Simulation summary

Ziman's formula (on r2SCAN's electron-phonon coupling, with PBEsol's spin-orbit correction) gives CdSn2As2 [R-3m] a r2SCAN phonon-limited temperature coefficient of resistivity α at 300 K with any correction for spin-orbit coupling of 0.348 % per K.
Ziman's formula (on r2SCAN's electron-phonon coupling, with PBEsol's spin-orbit correction) predicts that Zr3Hg [Pm-3n] has a r2SCAN phonon-limited temperature coefficient of resistivity α at 300 K with any correction for spin-orbit coupling of 0.357 % per K.
Ziman's formula (on r2SCAN's electron-phonon coupling, with PBEsol's spin-orbit correction) predicts that Hf3Cu4Ge2 [P-62m] has a r2SCAN phonon-limited temperature coefficient of resistivity α at 300 K with any correction for spin-orbit coupling of 0.356 % per K.
Ziman's formula (on r2SCAN's electron-phonon coupling, with PBEsol's spin-orbit correction) gives Hf2MoIn [P4/mmm] a r2SCAN phonon-limited temperature coefficient of resistivity α at 300 K with any correction for spin-orbit coupling of 0.354 % per K.